Simulation summary

With DFT-HSE06, we obtain for a (10-10)-oriented surface of AuIn2Pd [P-3m1] (3.6 Å thick film) (remark: doubtful: it includes the strain energy of another functional's geometry) an E_surf of 0.75 J/m². With HSEsol, we obtain for a (100)-oriented surface of Sc4Se3Si [I4/mmm] (13.5 Å thick film) (remark: doubtful: it includes the strain energy of another functional's geometry) an E_surf of 0.73 J/m². With DFT-PBEsol, we obtain for a (100)-oriented surface of Au2BiY2 [P4/mbm] (11.8 Å thick film) an E_surf of 1.18 J/m². With BLYP, we obtain for the (100) surface of Ir2Co [C2/m] (4.7 Å film) (remark: doubtful: it includes the strain energy of another functional's geometry) an E_surf of 2.21 J/m². With PET-MAD-S 1.6 (machine-learned potential), we obtain for a (100)-oriented surface of C3HfTaV [I4mm] (4.7 Å thick film) an E_surf of 3.69 J/m². With DFT (LDA), we obtain for a (100)-oriented surface of GeIn2N4Zn [I-42m] (7.1 Å thick film) (remark: doubtful: it includes the strain energy of another functional's geometry) an E_surf of 2.66 J/m². With DFT-r2SCAN, we obtain for the (11-20) surface of RhPt3 [R-3m] (4.1 Å film) an E_surf of 2.28 J/m². Calculations on a (10-11)-oriented surface of S2SeY4 [R-3m] (13.3 Å thick film) with DFT-PBEsol yield an E_surf of 1.21 J/m². Calculations on a (001)-oriented surface of NiO2Sb [C222_1] (9.8 Å thick film) with DFT-HSE06 (remark: doubtful: it includes the strain energy of another functional's geometry) yield an E_surf of 0.69 J/m². With r2SCAN+SOC, we obtain for a (001)-oriented surface of marcasite-type ruthenium dinitride (4.0 Å thick film) an E_surf of 1.78 J/m². With r2SCAN+D3(BJ)-ATM+SOC, we obtain for a (010)-oriented surface of ordered Mg0.4Zn0.6S0.8Se0.2 [Cm] (7.8 Å thick film) (remark: doubtful: it includes the strain energy of another functional's geometry) an E_surf of 0.66 J/m². Calculations on a (010)-oriented surface of Al7Ga2W2 [C2/m] (8.1 Å thick film) with DFT-r2SCAN yield an E_surf of 1.38 J/m². With r2SCAN+rVV10, we obtain for a (100)-oriented surface of AsGeRu2Sr [I4mm] (6.3 Å thick film) an E_surf of 1.85 J/m². With DFT-HSE06, we obtain for a (100)-oriented surface of AuS4V2 [Imm2] (4.7 Å thick film) (remark: doubtful: it includes the strain energy of another functional's geometry) an E_surf of 0.90 J/m². With DFT-HSE06, we obtain for the (001) surface of Ba2ScO4 [I4/mmm] (13.2 Å film) (remark: doubtful: it includes the strain energy of another functional's geometry) an E_surf of 0.48 J/m². With DFT-PBEsol, we obtain for a (10-11)-oriented surface of Au4Ga2In [R-3m] (7.3 Å thick film) an E_surf of 0.66 J/m². With PET-MAD-S 1.6 (machine-learned potential), we obtain for a (100)-oriented surface of AtBaH [P4/nmm] (14.2 Å thick film) an E_surf of 0.34 J/m². Calculations on a (100)-oriented surface of Cu2InRh [I-4m2] (5.8 Å thick film) with MACE-MPA-0 (machine-learned potential) yield an E_surf of 1.20 J/m². Calculations on the (11-20) surface of NiCuAl3 [R3m] (4.2 Å film) with HISS (remark: doubtful: it includes the strain energy of another functional's geometry) yield an E_surf of 1.53 J/m². With MS0, we obtain for a (110)-oriented surface of Au2IrMg3 [P4/mmm] (11.0 Å thick film) (remark: doubtful: it includes the strain energy of another functional's geometry) an E_surf of 1.37 J/m². With DFT-r2SCAN, we obtain for a (100)-oriented surface of In2Te [C2/m] (12.5 Å thick film) (remark: doubtful: it includes the strain energy of another functional's geometry) an E_surf of 0.27 J/m². Calculations on a (100)-oriented surface of Ag2CuSn [Pmmn] (6.9 Å thick film) with PET-OMat-S (machine-learned potential) yield an E_surf of 0.66 J/m². With WC, we obtain for a (110)-oriented surface of Al2GeS [I-42d] (3.9 Å thick film) (remark: doubtful: it includes the strain energy of another functional's geometry) an E_surf of 0.57 J/m². Calculations on a (010)-oriented surface of MgNi2Zr [Amm2] (8.4 Å thick film) with DFT (LDA) (remark: doubtful: it includes the strain energy of another functional's geometry) yield an E_surf of 1.88 J/m². With DFT-r2SCAN, we obtain for a (001)-oriented surface of N3Sc2Zr2 [C2/m] (10.9 Å thick film) an E_surf of 2.08 J/m². Calculations on a (100)-oriented surface of Ba2Cu2O3 [C2/m] (19.4 Å thick film) with DFT-r2SCAN yield an E_surf of 0.55 J/m². With HSEsol, we obtain for the (100) surface of Mg2CuInS4 [I-42m] (8.4 Å film) (remark: doubtful: it includes the strain energy of another functional's geometry) an E_surf of 1.24 J/m². Calculations on a (010)-oriented surface of LaO4Sr [Cm] (6.1 Å thick film) with DFT-r2SCAN yield an E_surf of 0.81 J/m². Calculations on a (010)-oriented surface of Al4CO4 (aluminum tetraoxycarbide) [Cmc2_1] (8.6 Å thick film) with WC (remark: doubtful: it includes the strain energy of another functional's geometry) yield an E_surf of 2.55 J/m². Calculations on the (110) surface of Ag8Ga [I4/mmm] (12.1 Å film) with SG4 (remark: doubtful: it includes the strain energy of another functional's geometry) yield an E_surf of 1.14 J/m². With DFT-HSE06, we obtain for a (110)-oriented surface of Mg13Mn [C2/m] (14.2 Å thick film) (remark: not the ground state; doubtful: it includes the strain energy of another functional's geometry) an E_surf of 0.71 J/m². With vdW-DF-C09, we obtain for a (100)-oriented surface of BaInSnZn2 [P4/nmm] (4.6 Å thick film) (remark: doubtful: it includes the strain energy of another functional's geometry) an E_surf of 1.01 J/m².